DFT results

1. antiperovskite SnY₃C: r2SCAN+rVV10 magnetic moment 0.0 μB/atom
2. chalcopyrite CdSiAs₂ (I-42d): full matrix elements in PBEsol, on HSE06's bands electron mobility from full matrix elements 4400 cm²/(V s)
3. Ba3Pd6Pb5 (Immm): PBEsol magnetic moment 0.0 μB/atom
4. calcium gallium silicide (Ca₄GaSi₃) (Pmm2): r2SCAN, from the Fermi surface mean plasma frequency 2.46 eV
5. intermetallic ThScSn (I4/mmm): r²SCAN (remark: the magnetic order is undecided) magnetic moment 0.0 μB/atom
6. LiBa2Pd (R3m): r2SCAN+rVV10 formation energy -0.3 eV/atom
7. rhombohedral BiFeO3 (R3c): HSE06 electronic permittivity 6.14, lowest optical vibration at Γ 76 cm⁻¹, highest vibration at Γ, with the longitudinal shift 674 cm⁻¹, mean frequency of the polar vibrations 158 cm⁻¹, largest principal refractive index 2.52
8. ZnGaPS (R3m): HSEsol electronic permittivity 6.98, lowest optical vibration at Γ 78 cm⁻¹, highest vibration at Γ, with the longitudinal shift 415 cm⁻¹